[r²SCAN+rVV10] Rb3Mg2NpSe6 (space group C2/m): zz component of the Mg electric-field-gradient tensor in its principal axis system = 0.096 ×10²¹ V/m², EFG asymmetry parameter η at the Mg site = 0.49, Mg quadrupolar coupling magnitude = 0.464 MHz, highest ν_NQR(Mg) = 0.133 MHz
[DFT-r2SCAN] Al₆Au₃Co (space group P3m1, No. 156): zz component of the Co electric-field-gradient tensor in its principal axis system = 3.37 ×10²¹ V/m², EFG asymmetry parameter η at the Co site = 0.00, Co quadrupolar coupling magnitude = 34.2 MHz, highest ν_NQR(Co) = 7.33 MHz
[DFT-r2SCAN] Zn₅HfSc₄ (space group P4/mmm, No. 123): zz component of the Hf electric-field-gradient tensor in its principal axis system = 6.25 ×10²¹ V/m², EFG asymmetry parameter η at the Hf site = 0.00, Hf quadrupolar coupling magnitude = 509 MHz, highest ν_NQR(Hf) = 109 MHz
[DFT-r2SCAN] Pt₂MgB (space group P6₂22, No. 180): zz component of the Mg electric-field-gradient tensor in its principal axis system = -1.04 ×10²¹ V/m², EFG asymmetry parameter η at the Mg site = 0.69, Mg quadrupolar coupling magnitude = 5.02 MHz, highest ν_NQR(Mg) = 1.40 MHz, zz component of the B electric-field-gradient tensor in its principal axis system = 1.38 ×10²¹ V/m², EFG asymmetry parameter η at the B site = 0.52
[r²SCAN+rVV10] RbPaOSe2 (space group P21/m): zz component of the Rb electric-field-gradient tensor in its principal axis system = 3.08 ×10²¹ V/m², EFG asymmetry parameter η at the Rb site = 0.06, Rb quadrupolar coupling magnitude = 9.93 MHz, highest ν_NQR(Rb) = 4.97 MHz, zz component of the Pa electric-field-gradient tensor in its principal axis system = 10.6 ×10²¹ V/m², EFG asymmetry parameter η at the Pa site = 0.98
[DFT-r2SCAN] Y3Pt4Ga4 (space group Immm): zz component of the Ga electric-field-gradient tensor in its principal axis system = 4.96 ×10²¹ V/m², EFG asymmetry parameter η at the Ga site = 0.31, Ga quadrupolar coupling magnitude = 20.5 MHz, highest ν_NQR(Ga) = 10.4 MHz
[DFT-r2SCAN] Mo₂AsS₂ (space group P2₁/m, No. 11): zz component of the As electric-field-gradient tensor in its principal axis system = 15.2 ×10²¹ V/m², EFG asymmetry parameter η at the As site = 0.58, As quadrupolar coupling magnitude = 115 MHz, highest ν_NQR(As) = 60.5 MHz
[r²SCAN+rVV10] UAc₂Rb₃Se₆ (space group C2/m, No. 12): zz component of the Ac electric-field-gradient tensor in its principal axis system = 11.4 ×10²¹ V/m², EFG asymmetry parameter η at the Ac site = 0.00
[DFT-r2SCAN] TiCr₃Na₃Se₈ (space group R3̄m, No. 166): zz component of the Na electric-field-gradient tensor in its principal axis system = -0.33 ×10²¹ V/m², EFG asymmetry parameter η at the Na site = 0.66, Na quadrupolar coupling magnitude = 0.836 MHz, highest ν_NQR(Na) = 0.447 MHz, zz component of the Cr electric-field-gradient tensor in its principal axis system = -0.83 ×10²¹ V/m², EFG asymmetry parameter η at the Cr site = 0.26
[r²SCAN+rVV10] SnAgCs₂Br₅ (space group Cmc2₁, No. 36): zz component of the Ag electric-field-gradient tensor in its principal axis system = 9.65 ×10²¹ V/m², EFG asymmetry parameter η at the Ag site = 0.28, zz component of the Sn electric-field-gradient tensor in its principal axis system = -7.30 ×10²¹ V/m², EFG asymmetry parameter η at the Sn site = 0.41
[r²SCAN+rVV10] PbInBa₂P (space group P2₁/m, No. 11): zz component of the In electric-field-gradient tensor in its principal axis system = 21.0 ×10²¹ V/m², EFG asymmetry parameter η at the In site = 0.34, In quadrupolar coupling magnitude = 391 MHz, highest ν_NQR(In) = 64.6 MHz, zz component of the Pb electric-field-gradient tensor in its principal axis system = -20.8 ×10²¹ V/m², EFG asymmetry parameter η at the Pb site = 0.47
[DFT-r2SCAN] GaIrHf₂ (space group P2₁/m, No. 11): zz component of the Ga electric-field-gradient tensor in its principal axis system = 10.0 ×10²¹ V/m², EFG asymmetry parameter η at the Ga site = 0.23, Ga quadrupolar coupling magnitude = 41.5 MHz, highest ν_NQR(Ga) = 20.9 MHz